DFT results

compound & system & theory & remark & cation–anion polar displacement along the film normal in cation plane 1 [Å] & cation–anion polar displacement along the film normal in cation plane 2 [Å] & cation–anion polar displacement along the film normal in cation plane 3 [Å] & cation–anion polar displacement along the film normal in cation plane 4 [Å] & cation–anion polar displacement along the film normal in cation plane 5 [Å] & cation–anion polar displacement along the film normal in cation plane 6 [Å] \\
\hline
capacitor at V = 0 (film: wurtzite Al$_{0.67}$Sc$_{0.33}$N (0001), both electrodes: IrAl (001) with Ir termination) & 8 cation planes thick, ordered alloy with zigzag chains of the rarer cation, CsCl-type IrAl strained to fit the film, abrupt single-domain model, polarized from bottom to top, with one N moved from the film's outermost layer into the electrode at the bottom interface, one per 83 Å², neutral cell, planes counted from the interface that the polarization points away from & r2SCAN+rVV10 & not checked against measurements; the electrode is strained by up to 5.7% & 0.41 & 0.48 & 0.48 & 0.49 & 0.49 & 0.49 \\